When Pca2₁ ZrO2 with Mg on 6.25% and Ta on 12.5% of the cation sites (stress-free, one quasi-random Zr26Ta4Mg2O64 cell) is calculated with r²SCAN+rVV10, the Born effective charge Z* of Ta (average) is 6.23 e, the Born effective charge Z* of Zr (average) is 5.38 e, the Born effective charge Z* of Mg (average) is 2.40 e and the Born effective charge Z* of O (average) is -2.65 e.